Calculated properties

* polar Pca2₁ phase of Hf0.5Zr0.5O2 with 3.12 cat.% Ca and compensating vacancies on 1.56% of O sites, unstressed, one Zr16Hf15CaO63 special quasi-random structure, single-domain, long axis labelled 1, positive 3 along the polarization relative to the fluorite parent phase: HSE06 (remark: not checked against measurements) C11 354 GPa, C22 398 GPa, C33 397 GPa, C23 130 GPa, C13 106 GPa, C12 138 GPa
* gas-phase dissociative electron attachment e⁻ + Ti(OMe)4(OH2) → Ti(OMe)3(OH2) + OCH3⁻: ωB97M-V//ωB97X-D3(BJ) (remark: not checked against measurements) thermochemical threshold at 0 K 2.27 eV
* HBr adsorbed at the bare (101) facet of anatase-phase TiO2, undissociated, 0.86 molecules/nm²: ωB97M-V//r2SCAN+rVV10 (remark: not checked against measurements; at best metastable, as a reacted form is lower in r2SCAN+rVV10) adsorption energy (negative if bound) -0.43 eV
* diamond cubic silicon in Fd-3m, no. 227, substitutional Sb complexed with substitutional C, charge 0, spin 1/2, about C3v symmetry, nucleus: Si with 4 Si at 2.35 to 2.37 Å, 3.49 Å from the atom with the most spin, mean of 3 alike: r2SCAN on HSE06 geometries (remark: the isotropic part lacks core polarization) isotropic part of the ²⁹Si hyperfine tensor -12.3 MHz, anisotropic ²⁹Si hyperfine constant b (A∥ = a + 2b) -0.89 MHz
* a-SiO2 with an OH site density of 4.1 sites/nm², RuO4 adsorbed on a full inhibitor layer of butyl(dimethylamino)dimethylsilane (bound by SiMe2(nBu)(NMe2) + H* → SiC6H15* + C2H7N; 2.1 per nm²), less one molecule per cell,, supercell area 1.45 nm², p_gas = 10 Pa: transition-state theory on HSE06-D3(BJ)//r2SCAN+rVV10 (remark: not checked against measurements; one patch of a glass that a learned potential made; the slab has a lower form; with estimated vibrations) log10 of the equilibrium site occupancy (fraction of sites) by the intact molecule at 250 °C, neglecting reactions -6.7
* beta-silicon nitride, O atom occupying a N lattice site complexed with a C atom occupying a Si lattice site, ground-state structure at each charge state q: DD-r2SCAN (remark: not checked against measurements) ε(0/+1) − Ev 3.70 eV, rate of change with pressure of ET − EV for the (+1/0) level 4 meV/GPa, rate of change with pressure of EC − ET for the (+1/0) level 10 meV/GPa
* diamond-structure Si (Fd-3m) in which Ge replaces 1.56% of the atoms (N_Ge = 7.7×10²⁰ cm⁻³), periodically doped with neutral impurities, r2SCAN cell parameters from before doping, excluding SOC: HSE06 on r2SCAN geometries (remark: not checked against measurements) electron–dopant scattering potential (rms matrix element × cell volume) for states 0.58 Å⁻¹ apart and 0.04 eV from the band edge 11 eV Å³
* amorphous Al2O3 with 7.2 OH per nm², reaction O-H* + MoCp2H2 → O-MoH2(C5H5)* + CpH (MoCp2H2 = bis(cyclopentadienyl)dihydridomolybdenum) at a full inhibitor layer of bis(dimethylamino)dimethylsilane (bound by SiMe2(NMe2)2 + H* → SiC4H12N* + C2H7N; 1.8 per nm²), less one molecule per cell,, 1.11 nm² cell, gas at 10 Pa: transition-state theory on rev-vdW-DF2//r2SCAN+rVV10 (remark: not checked against measurements; one patch of a glass that a learned potential made; the slab has a lower form; with estimated vibrations) kB T² d ln k/dT for the reaction from the adsorbed state at 250 °C 1.79 eV, lg(k/s⁻¹) for the reaction starting from the adsorbed state, 250 °C -5.7, log10 of the reverse rate constant in s⁻¹ at 250 °C 8.3, decadic logarithm of the reaction probability per incident molecule at 250 °C -14.0
* interstitial H in non-crystalline In2O3, mean across samples: HSE06 + transition-state theory with r2SCAN prefactors (remark: a learned potential made the glass; the activation energy is too high, to judge by measurements) common logarithm of the defect's diffusion coefficient in cm² s⁻¹, charge state +1, 100 °C -18.2, common logarithm of the defect's diffusion coefficient in cm² s⁻¹, charge state +1, 200 °C -14.7, common logarithm of the defect's diffusion coefficient in cm² s⁻¹, charge state +1, 300 °C -12.4, common logarithm of the defect's diffusion coefficient in cm² s⁻¹, charge state +1, 400 °C -10.8
* low-density a-InGaZnO4 (ρ = 5.24 g/cm³), O atom (neighbours Ga at 1.92 Å (which has 3 O), Zn at 1.93 Å (3 O), Zn at 1.94 Å (4 O), Zn at 2.08 Å (4 O); 2.83 Å from the defect) at an O vacancy (charge 0; the missing O was bonded to 2 Ga and 1 Zn; nearest metals Ga at 1.5 Å, Ga at 1.6 Å, Zn at 1.9 Å, Zn at 3.1 Å and Ga at 3.7 Å): LAK ΔSCF on r2SCAN geometries (remark: not checked against measurements; a learned potential made the glass) O 1s chemical shift in binding energy, referenced to the average of all O sites in the defect-free film 0.90 eV
* bare (010) face of beta-Ga2O3, N atom (in C2H6N; bonded to 2 C, and to 2 Ga of the surface) of the adsorbed product of the step SiMe3(NMe2) → SiMe3* + NMe2*, θ = 0.73 nm⁻²: HSE06 ΔSCF on r2SCAN+rVV10 geometries (remark: not checked against measurements; the surface is metastable, as it has a lower form; the product may have lower forms) N 1s core-level shift relative to N bonded to 2 C and one Si in gas-phase SiMe3(NMe2) 1.21 eV
* (100) facet of LiF, top Li atom (originally bonded to 5 F) carrying 1 NH3, surface area of 1.18 nm² per cell: r2SCAN+rVV10 QTAIM charge of the Li atom 0.91 e, total net charge on the ligands (Bader) 0.01 e, outward atomic displacement of Li 0.24 Å, shortest surface bond of the Li atom 1.99 Å, number of bonds anchoring the lithium atom to the surface that remain 5
* amorphous In-Ga-Zn oxide (In:Ga:Zn = 1:2:1), Ga atom (bonded to 5 O; 3.74 Å from the defect) at interstitial H (charge +1; as a hydroxyl; nearest metals Zn at 2.5 Å, Zn at 2.5 Å, Zn at 2.5 Å, Ga at 3.2 Å and Ga at 3.2 Å): r2SCAN (remark: such values missed their lab check; a learned potential made the glass) gallium-71 quadrupolar coupling C_Q 9.8 MHz, EFG tensor asymmetry 0.81
* ZrO2 in Pca21, Ba on Zr's site: r2SCAN (remark: this charge state isn't settled) barium Bader net charge at a total defect charge of +4 1.59 e, barium Bader net charge at a total defect charge of +1 1.58 e, barium Bader net charge at a total defect charge of -2 1.53 e
* amorphous In-Ga-Zn oxide (In:Ga:Zn = 5:1:3), Zn atom (bonded to 4 O; to 5 O without the defect; 2.62 Å from the defect) at an O vacancy holding two H (charge +2; as one H on metal and a hydroxyl; the missing O was bonded to 3 In and 1 Zn; nearest metals In at 2.0 Å, In at 2.5 Å, In at 2.6 Å, Zn at 2.6 Å and In at 3.6 Å): r2SCAN (remark: such values missed their lab check; a learned potential made the glass) zinc-67 quadrupolar coupling C_Q 46.0 MHz, EFG tensor asymmetry 0.51
* dissociation of adsorbed MoOCl4 into MoOCl3* and Cl* on Si-terminated Mo3Si(110): harmonic transition-state theory on RPBE//rev-vdW-DF2 lg(k_fwd/s⁻¹) at 200 °C 12.5, lg(k_fwd/s⁻¹) at 300 °C 12.5, lg(k_fwd/s⁻¹) at 400 °C 12.5, common logarithm of the rate constant of the back reaction in s⁻¹ per site, at 300 °C and unit coverages 10.6, log10 of the reactive sticking coefficient at 300 °C 0.0